DFT results

1. intermetallic BaAuGaSn2 in #107: WC enthalpy of formation -0.61 eV/atom